DFT results

In2Ge2TeSe (space group R3m) / the study of doping limits (r2SCAN+rVV10, against HSE06's band edges) / p-type doping limit above the VBM: -0.53 eV / CBM energy minus n-type Fermi-level pinning energy: -0.68 eV